Calculated properties

CaCdF$_4$ (space group R-3m, no. 166), neutral cadmium self-interstitial, 24-atom cell, chemical potentials of the pure elements by SevenNet-l3i5 (machine-learned potential) → defect formation energy 3.10 eV